DFT results

Within PET-OMat-S+D3(BJ) (machine-learned potential), BiSbSe3 [Pmn21] is found to have a shear modulus (Hill average) of 15.74 GPa, a Young's modulus (Hill average) of 40.71 GPa, a highest zone-centre vibration of the computed cell of 200.7 cm⁻¹, an energy of mixing from Sb2Se3 and Bi2Se3 in the Pnma structure of 5.596 meV/atom and a Poisson's ratio (Hill average) of 0.293.
Within PET-MAD-S 1.6 (machine-learned potential), Ga4AlP4Sb [Imm2] is found to have an energy of formation of -0.4 eV/atom.
Within PET-OMat-S (machine-learned potential), Mn2YGe2 [I4/mmm, no. 139] is found to have a lowest optical phonon at the zone centre (negative if imaginary) of 134.0 cm⁻¹.
NbSe2Br2 [P-1, no. 2] was studied in rVV10, where its lowest optical phonon at the zone centre (negative if imaginary) equals 57.93 cm⁻¹.